formula & symmetry & theory & mean atomic volume [Å3/atom] \\
\hline
Fe5Ga & Cmmm & PBEsol & 11.3 \\
As4Ir4SSe3 & R3 & r²SCAN & 17.4 \\